First-principles data

r2SCAN predicts that TaMo (Pm-3m) (on the lattice of WMo) has a calculated Eg of 0.00 eV.
PBEsol gives TiMoCu2 (P-6m2, #187) (remark: without LO-TO splitting) a highest optical phonon frequency at Γ of 254 cm⁻¹.